Q: What does DFT-PBEsol give for trigonal Cs₆OTe₂ (P-3m1)?
A: The calculated energy gap is 1.81 eV.

Task: estimate the DFT-r2SCAN result for LaCuAl2Ga (I4mm) (remark: without LO-TO splitting).
Answer: highest-frequency Γ mode without LO–TO splitting 290 cm⁻¹

Task: estimate the SevenNet-l3i5 (machine-learned potential) result for rhombohedral LiRuSb₂O₆ (R3) (remark: doubtful: it relaxed to a cell whose proportions differ from the given one's by over 8%).
Answer: Voigt–Reuss–Hill shear modulus 33.49 GPa, E_VRH 86.84 GPa, elastic stiffness coefficient c11 151.1 GPa, elastic stiffness coefficient c12 70.38 GPa, elastic stiffness coefficient c13 42.85 GPa and elastic stiffness coefficient c33 76.78 GPa

Task: estimate the PET-OMat-S (machine-learned potential) result for trigonal LuZr₃Al₈ (P3m1).
Answer: Voigt–Reuss–Hill shear modulus 80.19 GPa, E_VRH 191.7 GPa, elastic stiffness coefficient c11 220.1 GPa, elastic stiffness coefficient c12 44.98 GPa, elastic stiffness coefficient c13 55.07 GPa and elastic stiffness coefficient c33 192.7 GPa